At the RPBE on r2SCAN geometries level, an osmium substitutional on silicon in TiSi2 (Cmcm, #63) (lowest-energy inequivalent site, rich limits bounded by the elemental phases or spontaneous vacancy formation, competing compounds not considered) (remark: not checked against measurements) shows a solution energy of Os under Ti-rich conditions, relative to bulk Os of -0.24 eV and a solution energy of Os under Si-rich conditions, relative to bulk Os of 0.45 eV.
At the HSE06 on r2SCAN geometries level, interstitial Ga in amorphous La2O3 (charge state +3, E_F at midgap, averaged over the lowest-energy site of each cell) (remark: not checked against measurements; a learned potential made the glass; the glass settled further in some cells; this method may prefer other sites) shows a solution energy relative to an isolated Ga atom of -5.00 eV.
At the RPBE on rescaled r2SCAN geometries level, the V_Mo–Br complex in Mo3Si (Pm-3n, #223) (Br coordinated by 6 Mo and 3 Si, vacancy formation energy included, Br referenced to Br2 gas and removed Mo to elemental Mo) (remark: not checked against measurements) shows a dissolution energy neglecting zero-point vibrations of 5.01 eV and a solution energy including r2SCAN zero-point energy of 5.03 eV.
According to r2SCAN, interstitial Re in amorphous TiB2 (largest interstitial voids as initial sites, relaxed, arithmetic mean over sites) (remark: not checked against measurements; a learned potential made the glass; the glass settled further at some sites) has an incorporation energy with respect to bulk Re of -0.38 eV.
According to PBEsol on rescaled r2SCAN geometries, the V_Si–S complex in Ni3Si (Pm-3m, #221) (sulfur absorbed from gaseous S2 at a site bordered by 12 Ni, counting the cost of creating the vacancy by moving one Si to its elemental phase) (remark: not checked against measurements) has a dissolution energy neglecting zero-point vibrations of 1.57 eV and a solution energy including r2SCAN zero-point energy of 1.57 eV.
At the PBEsol on r2SCAN geometries level, a scandium substitutional on nickel in NiSi2 (Fm-3m, #225) (remark: not checked against measurements) shows a dissolution energy of Sc with elemental bulk Sc and Ni as reference states of 3.25 eV.
According to optB86b-vdW on r2SCAN geometries, Mn on Hf's site in HfB2 (P6/mmm) (remark: not checked against measurements; may not be converged with the cell's size) has a dissolution energy of Mn with elemental bulk Mn and Hf as reference states of 3.33 eV.
At the HSE06 on r2SCAN geometries level, interstitial Ta in amorphous Si3N4 (charge state +2, E_F at midgap, averaged over the lowest-energy site of each cell) (remark: not checked against measurements; a learned potential made the glass; the guest binds to a flaw of the glass in some cells) shows a solution energy relative to an isolated Ta atom of -5.89 eV.
According to PBEsol on r2SCAN geometries, an extra Pt atom in amorphous Ni55W45 (relaxed from the largest voids, mean over sites) (remark: not checked against measurements; a learned potential made the glass) has an incorporation energy with respect to bulk Pt of -0.66 eV.
According to r2SCAN+rVV10 on r2SCAN geometries, interstitial Li in amorphous HfO2 (charge state +1, E_F at midgap, averaged over the lowest-energy site of each cell) (remark: not checked against measurements; a learned potential made the glass) has an incorporation energy with respect to bulk Li of -2.36 eV and a solution energy relative to an isolated Li atom of -3.98 eV.
According to r2SCAN, an extra Bi atom in amorphous MoN (relaxed from the largest voids, mean over sites) (remark: not checked against measurements; a learned potential made the glass; the glass settled further at some sites) has an incorporation energy with respect to bulk Bi of 2.19 eV.
At the optB86b-vdW on r2SCAN geometries level, Nb on Ru's site in Ru2Al3 (I4/mmm) (rich limits set by the pure elements or spontaneous vacancies, ignoring other compounds) (remark: not checked against measurements) shows a solution energy of Nb under Ru-rich conditions, relative to bulk Nb of 1.73 eV and a solution energy of Nb under Al-rich conditions, relative to bulk Nb of 0.06 eV.